First-principles data

TiSi2 (space group No. 63), self-supporting film (orientation (010), thickness 2.93 nm), 21 atomic layers, both faces Si-terminated and cut 1.99 Å above the next Ti layer, 300 K, current along [100]
functional: PBEsol on rescaled r²SCAN geometries
remark: not checked against measurements
ballistic conductance per unit width: 15.9 G₀/nm
ballistic conductance per unit cross-sectional area: 0.424 ×10¹⁵ S/m²
bulk-normalized ballistic conductance per area: 1.12
conductivity normalised by its bulk value at the same constant τ: 1.04

TaN (space group Fm-3m), free-standing 0.66 nm thick (100) film, 3 atomic layers, 300 K, current along [001]
functional: PBEsol + non-self-consistent spin-orbit coupling on rescaled r²SCAN geometries
remark: not checked against measurements
ballistic conductance per unit width: 12.2 G₀/nm
ballistic conductance per unit cross-sectional area: 1.44 ×10¹⁵ S/m²
bulk-normalized ballistic conductance per area: 1.02
conductivity normalised by its bulk value at the same constant τ: 0.631

MoSi2 (space group No. 139), self-supporting film (orientation (101), thickness 1.19 nm), 12 atomic layers, both faces Si-terminated and cut 0.99 Å above the next Mo layer, with 7.4 Cl atoms/nm² adsorbed in an ordered layer on the top face, 300 K, current along [1-1-1]
functional: r²SCAN
remark: not checked against measurements; the adsorbed atoms are so close that they probably repel and overlap
ballistic conductance per unit width at E − EF = -0.2 eV: 3.45 G₀/nm
ballistic conductance per unit width at E − EF = -0.1 eV: 3.43 G₀/nm
ballistic conductance per unit width at E − EF = +0.1 eV: 3.10 G₀/nm
ballistic conductance per unit width at E − EF = +0.2 eV: 2.73 G₀/nm

TaAs (space group No. 109), self-supporting film (orientation (001), thickness 0.59 nm), 4 atomic layers, unlike faces with the top one Ta-terminated, with 8.4 H atoms/nm² adsorbed in an ordered layer on the top face, 300 K, current along the more conductive in-plane <100> axis
functional: PBEsol + non-self-consistent spin-orbit coupling on rescaled r²SCAN geometries
remark: not checked against measurements; functionals differ widely on its moments; run without spin, though it may be magnetic
ballistic conductance per unit width at E − EF = -0.2 eV: 3.89 G₀/nm
ballistic conductance per unit width at E − EF = -0.1 eV: 4.87 G₀/nm
ballistic conductance per unit width at E − EF = +0.1 eV: 3.93 G₀/nm
ballistic conductance per unit width at E − EF = +0.2 eV: 2.95 G₀/nm

Ni2Al3 (space group No. 164), self-supporting film (orientation (11-20), thickness 0.8 nm), 4 atomic layers, 300 K, current along [0001]
functional: r²SCAN
remark: not checked against measurements
ballistic conductance per unit width: 6.52 G₀/nm
ballistic conductance per unit cross-sectional area: 0.632 ×10¹⁵ S/m²
bulk-normalized ballistic conductance per area: 1.48
conductivity normalised by its bulk value at the same constant τ: 1.26

Mo3Si (space group No. 223), self-supporting film (orientation (100), thickness 0.18 nm), 1 atomic layer, both faces Mo/Si-terminated, 300 K, current along the more conductive in-plane <100> axis
functional: PBEsol on rescaled r²SCAN geometries
remark: not checked against measurements; partly reconstructed from the ideal cut; functionals differ widely on its moments; very sensitive to the Fermi level
ballistic conductance per unit width: 1.22 G₀/nm
ballistic conductance per unit cross-sectional area: 0.517 ×10¹⁵ S/m²
bulk-normalized ballistic conductance per area: 0.637
conductivity normalised by its bulk value at the same constant τ: 0.586

Nb (space group No. 229), self-supporting film (orientation (110), thickness 0.7 nm), 3 atomic layers, with 6.4 H atoms/nm² adsorbed in an ordered layer on the top face, 300 K, current along [001]
functional: PBEsol on rescaled r²SCAN geometries
remark: not checked against measurements
ballistic conductance per unit width: 12.6 G₀/nm
ballistic conductance per unit cross-sectional area: 1.41 ×10¹⁵ S/m²
bulk-normalized ballistic conductance per area: 0.712
conductivity normalised by its bulk value at the same constant τ: 0.643
ballistic conductance normalized to the clean-film value in the same crystallographic direction: 0.771

ZrSi2 (space group No. 63), self-supporting film (orientation (110), thickness 0.48 nm), 8 atomic layers, both faces Si-terminated and cut 0.37 Å above the next Si layer, 300 K, current along [001]
functional: r²SCAN
remark: not checked against measurements; partly reconstructed from the ideal cut
ballistic conductance per unit width: 3.02 G₀/nm
ballistic conductance per unit cross-sectional area: 0.490 ×10¹⁵ S/m²
bulk-normalized ballistic conductance per area: 1.31
conductivity normalised by its bulk value at the same constant τ: 1.09

Ti (space group No. 194), self-supporting film (orientation (0001), thickness 1.16 nm), 5 atomic layers, 300 K, current along [11-20]
functional: PBEsol on rescaled r²SCAN geometries
remark: not checked against measurements; functionals differ widely on its moments
ballistic conductance per unit width at E − EF = -0.2 eV: 14.9 G₀/nm
ballistic conductance per unit width at E − EF = -0.1 eV: 14.5 G₀/nm
ballistic conductance per unit width at E − EF = +0.1 eV: 15.8 G₀/nm
ballistic conductance per unit width at E − EF = +0.2 eV: 15.5 G₀/nm

Re (space group No. 194), self-supporting film (orientation (0001), thickness 2.23 nm), 10 atomic layers, 300 K, current along [1-100]
functional: PBEsol on rescaled r²SCAN geometries
remark: not checked against measurements
ballistic conductance per unit width at E − EF = -0.2 eV: 38.2 G₀/nm
ballistic conductance per unit width at E − EF = -0.1 eV: 33.7 G₀/nm
ballistic conductance per unit width at E − EF = +0.1 eV: 30.2 G₀/nm
ballistic conductance per unit width at E − EF = +0.2 eV: 29.0 G₀/nm

W2N (space group No. 141), self-supporting film (orientation (100), thickness 0.64 nm), 3 atomic layers, 300 K, current along [010]
functional: PBEsol on rescaled r²SCAN geometries
remark: not checked against measurements
ballistic conductance per unit width: 5.79 G₀/nm
ballistic conductance per unit cross-sectional area: 0.699 ×10¹⁵ S/m²
bulk-normalized ballistic conductance per area: 0.763
conductivity normalised by its bulk value at the same constant τ: 0.655

Pt2Al3 (space group P-3m1), free-standing 0.8 nm thick (10-10) film, 7 atomic layers, both faces Al-terminated, 300 K, current along [1-210]
functional: r²SCAN
remark: not checked against measurements
ballistic conductance per unit width: 2.60 G₀/nm
ballistic conductance per unit cross-sectional area: 0.251 ×10¹⁵ S/m²
bulk-normalized ballistic conductance per area: 0.518
conductivity normalised by its bulk value at the same constant τ: 0.423

RuSi (space group No. 221), self-supporting film (orientation (100), thickness 3.06 nm), 21 atomic layers, both faces Si-terminated, 300 K, current along [011]
functional: PBEsol + non-self-consistent spin-orbit coupling on rescaled r²SCAN geometries
remark: not checked against measurements
ballistic conductance per unit width: 18.1 G₀/nm
ballistic conductance per unit cross-sectional area: 0.459 ×10¹⁵ S/m²
bulk-normalized ballistic conductance per area: 1.07
conductivity normalised by its bulk value at the same constant τ: 0.669

WC (space group No. 187), self-supporting film (orientation (0001), thickness 0.71 nm), 5 atomic layers, both faces W-terminated, with 6.8 N atoms/nm² adsorbed in an ordered layer on the top face, 300 K, current along [11-20]
functional: r²SCAN
remark: not checked against measurements
ballistic conductance per unit width: 5.82 G₀/nm
ballistic conductance per unit cross-sectional area: 0.635 ×10¹⁵ S/m²
bulk-normalized ballistic conductance per area: 2.40
conductivity normalised by its bulk value at the same constant τ: 2.14
ballistic conductance normalized to the clean-film value in the same crystallographic direction: 1.23

NbP (space group No. 109), self-supporting film (orientation (112), thickness 0.66 nm), 6 atomic layers, unlike faces with the top one Nb-terminated, with 3.4 F atoms/nm² adsorbed in an ordered layer on the top face, 300 K, current along [1-10]
functional: PBEsol + non-self-consistent spin-orbit coupling on rescaled r²SCAN geometries
remark: not checked against measurements; functionals differ widely on its moments
ballistic conductance per unit width: 2.86 G₀/nm
ballistic conductance per unit cross-sectional area: 0.340 ×10¹⁵ S/m²
bulk-normalized ballistic conductance per area: 5.27
conductivity normalised by its bulk value at the same constant τ: 2.06
ballistic conductance normalized to the clean-film value in the same crystallographic direction: 0.625

OsAl (space group No. 221), self-supporting film (orientation (110), thickness 0.85 nm), 4 atomic layers, 300 K, current along [001]
functional: r²SCAN
remark: not checked against measurements
ballistic conductance per unit width: 11.6 G₀/nm
ballistic conductance per unit cross-sectional area: 1.06 ×10¹⁵ S/m²
bulk-normalized ballistic conductance per area: 0.840
conductivity normalised by its bulk value at the same constant τ: 0.653

TaP (space group I41md), free-standing 1.83 nm thick (100) film, 11 atomic layers, 300 K, current along [010]
functional: RPBE on rescaled r²SCAN geometries
remark: not checked against measurements; functionals differ widely on its moments
ballistic conductance per unit width at E − EF = -0.2 eV: 6.25 G₀/nm
ballistic conductance per unit width at E − EF = -0.1 eV: 5.63 G₀/nm
ballistic conductance per unit width at E − EF = +0.1 eV: 3.68 G₀/nm
ballistic conductance per unit width at E − EF = +0.2 eV: 4.19 G₀/nm

AuAl2 (space group No. 225), self-supporting film (orientation (111), thickness 3.12 nm), 27 atomic layers, both faces Al-terminated and cut 0.87 Å above the next Au layer, 300 K, current along [1-21]
functional: r²SCAN
remark: not checked against measurements
ballistic conductance per unit width at E − EF = -0.2 eV: 24.2 G₀/nm
ballistic conductance per unit width at E − EF = -0.1 eV: 22.7 G₀/nm
ballistic conductance per unit width at E − EF = +0.1 eV: 23.7 G₀/nm
ballistic conductance per unit width at E − EF = +0.2 eV: 22.1 G₀/nm

Ni (space group Fm-3m), free-standing 1.73 nm thick (100) film, 10 atomic layers, 300 K, current along [011]
functional: r²SCAN on rescaled PBEsol geometries
remark: not checked against measurements; a lower magnetic state may have been missed
ballistic conductance per unit width at E − EF = -0.2 eV: 32.2 G₀/nm
ballistic conductance per unit width at E − EF = -0.1 eV: 32.6 G₀/nm
ballistic conductance per unit width at E − EF = +0.1 eV: 36.2 G₀/nm
ballistic conductance per unit width at E − EF = +0.2 eV: 34.0 G₀/nm

ScAl (space group No. 221), self-supporting film (orientation (111), thickness 1.85 nm), 19 atomic layers, both faces Al-terminated, 300 K, current along [1-21]
functional: PBEsol on rescaled r²SCAN geometries
remark: not checked against measurements
ballistic conductance per unit width at E − EF = -0.2 eV: 6.32 G₀/nm
ballistic conductance per unit width at E − EF = -0.1 eV: 6.35 G₀/nm
ballistic conductance per unit width at E − EF = +0.1 eV: 4.70 G₀/nm
ballistic conductance per unit width at E − EF = +0.2 eV: 5.82 G₀/nm

CuAl2 (space group No. 140), self-supporting film (orientation (110), thickness 3.11 nm), 29 atomic layers, both faces Al-terminated and cut 1.35 Å above the next Al layer, with 4.9 O atoms/nm² adsorbed in an ordered layer on the top face, 300 K, current along [1-1-1]
functional: RPBE on rescaled r²SCAN geometries
remark: not checked against measurements
ballistic conductance per unit width: 26.1 G₀/nm
ballistic conductance per unit cross-sectional area: 0.637 ×10¹⁵ S/m²
bulk-normalized ballistic conductance per area: 0.656
conductivity normalised by its bulk value at the same constant τ: 0.469
ballistic conductance normalized to the clean-film value in the same crystallographic direction: 0.795

Nb3Al (space group No. 223), self-supporting film (orientation (110), thickness 1.01 nm), 11 atomic layers, both faces Nb-terminated and cut 0.92 Å above the next Al layer, 300 K, current along [001]
functional: r²SCAN
remark: not checked against measurements; magnetic here, unlike the bulk, perhaps spuriously; functionals differ widely on its moments; another spin state competes
ballistic conductance per unit width: 6.45 G₀/nm
ballistic conductance per unit cross-sectional area: 0.494 ×10¹⁵ S/m²
bulk-normalized ballistic conductance per area: 0.512
conductivity normalised by its bulk value at the same constant τ: 0.379
majority-spin fraction of the ballistic conductance: 51 %

TaSi2 (space group P6222), free-standing 0.22 nm thick (0001) film, 1 atomic layer, 300 K, current along [11-20]
functional: PBEsol on rescaled r²SCAN geometries
remark: not checked against measurements; the relaxation wasn't fully converged
ballistic conductance per unit width at E − EF = -0.2 eV: 5.41 G₀/nm
ballistic conductance per unit width at E − EF = -0.1 eV: 6.45 G₀/nm
ballistic conductance per unit width at E − EF = +0.1 eV: 5.62 G₀/nm
ballistic conductance per unit width at E − EF = +0.2 eV: 4.73 G₀/nm

Al3Ir (space group No. 194), self-supporting film (orientation (0001), thickness 1.93 nm), 15 atomic layers, both faces Al-terminated and cut 1.32 Å above the next Al/Ir layer, 300 K, current along [1-100]
functional: r²SCAN
remark: not checked against measurements; magnetic here, unlike the bulk, perhaps spuriously
ballistic conductance per unit width at E − EF = -0.2 eV: 8.34 G₀/nm
ballistic conductance per unit width at E − EF = -0.1 eV: 7.63 G₀/nm
ballistic conductance per unit width at E − EF = +0.1 eV: 8.04 G₀/nm
ballistic conductance per unit width at E − EF = +0.2 eV: 8.09 G₀/nm

Al2Sc (space group No. 227), self-supporting film (orientation (111), thickness 2.84 nm), 25 atomic layers, both faces Al-terminated and cut 1.64 Å above the next Sc layer, 300 K, current along [1-21]
functional: RPBE on rescaled r²SCAN geometries
remark: not checked against measurements
ballistic conductance per unit width at E − EF = -0.2 eV: 17.5 G₀/nm
ballistic conductance per unit width at E − EF = -0.1 eV: 17.8 G₀/nm
ballistic conductance per unit width at E − EF = +0.1 eV: 13.2 G₀/nm
ballistic conductance per unit width at E − EF = +0.2 eV: 11.7 G₀/nm

RuAl (space group No. 221), self-supporting film (orientation (111), thickness 1.12 nm), 13 atomic layers, both faces Al-terminated, with 6.5 F atoms/nm² adsorbed in an ordered layer on the top face, 300 K, current along [10-1]
functional: PBEsol on rescaled r²SCAN geometries
remark: not checked against measurements
ballistic conductance per unit width at E − EF = -0.2 eV: 12.1 G₀/nm
ballistic conductance per unit width at E − EF = -0.1 eV: 11.5 G₀/nm
ballistic conductance per unit width at E − EF = +0.1 eV: 9.65 G₀/nm
ballistic conductance per unit width at E − EF = +0.2 eV: 8.28 G₀/nm

Ag (space group No. 225), self-supporting film (orientation (111), thickness 0.71 nm), 3 atomic layers, with 6.9 O atoms/nm² adsorbed in an ordered layer on the top face, 300 K, current along [10-1]
functional: RPBE on rescaled r²SCAN geometries
remark: not checked against measurements
ballistic conductance per unit width at E − EF = -0.2 eV: 3.94 G₀/nm
ballistic conductance per unit width at E − EF = -0.1 eV: 4.44 G₀/nm
ballistic conductance per unit width at E − EF = +0.1 eV: 4.89 G₀/nm
ballistic conductance per unit width at E − EF = +0.2 eV: 4.97 G₀/nm